Simulation summary

Compound & Case & Method & Remark & ¹⁷O NMR quadrupolar coupling parameter C_Q [MHz] \\
\hline
InGaZnO$_{4}$ (amorphous) & O atom (bonded to 3 In and 1 Zn; 2.67 Å from the defect) at interstitial H (charge +1; as a hydroxyl; nearest metals Zn at 2.2 Å, In at 2.5 Å, In at 2.6 Å, Ga at 2.6 Å and In at 2.7 Å) & LAK on r2SCAN geometries & such values missed their lab check; a learned potential made the glass & 2.32 \\